PBEsol gives the tetragonal AgCl2Cs (100) surface (12.4 Å thick layer) an E_vac − E_VBM of 5.20 eV.

HISS predicts that the (110) surface of Rb2PdF3Cl [Amm2] (8.9 Å film) has an E_vac − E_VBM of 6.76 eV.

HSE06 predicts that the F6GeSr (11-20) surface [R-3m, #166] (7.1 Å thick layer) has an E_vac − E_VBM of 11.17 eV.

HISS gives the (10-11) surface of BaCaBiBr [R-3m] (4.5 Å film) an E_vac − E_VBM of 4.71 eV.

PBEsol predicts that the AgO2Tl (11-20) surface [R-3m, #166] (8.6 Å thick layer) has an E_vac − E_VBM of 5.30 eV.

LAK predicts that a sheet of Re2SSe2Te [P-1] (2 layers) has an E_vac − E_VBM of 5.16 eV.

HSE06 predicts that the Ag2Cl6MnPb (11-20) surface [R-3, #148] (13.3 Å thick layer) has an E_vac − E_VBM of 7.31 eV.

HSE06 gives the Ba3O6Y2 (101) surface [I4/mmm, #139] (12.8 Å thick layer) an E_vac − E_VBM of 4.81 eV.

HISS+SOC gives the Ba2H2Te (101) surface [I4/mmm, #139] (12.4 Å thick layer) an E_vac − E_VBM of 3.01 eV.

HSE06 predicts that a (001) film of GaNiO3 (~9 Å slab cut parallel to {0001} of the hexagonal parent structure, with In occupying the outermost Ga sites) has an E_vac − E_VBM of 5.12 eV.

PBEsol predicts that Bi_Te in a sheet of STeW (on 1 of 12 sublattice sites) has an E_vac − E_VBM of 4.71 eV.

r2SCAN+rVV10 gives a sheet of Sn2InSbTe5 [Cmc21] (2 layers) an E_vac − E_VBM of 4.64 eV.

r2SCAN predicts that the Ag2HgSe4Si (100) surface [I-42m, #121] (14.6 Å thick layer) has an E_vac − E_VBM of 6.01 eV.

r2SCAN predicts that the ordered Sn0.5Ge0.5 (100) surface [P2_1, #4] (film thickness: 12.6 Å, termination: H) has an E_vac − E_VBM of 4.94 eV.

HISS+SOC gives the Br2HK (100) surface [I4/mcm, #140] (3.6 Å thick layer) an E_vac − E_VBM of 7.87 eV.

BEEF-vdW gives a sheet of Br2FY an E_vac − E_VBM of 7.67 eV.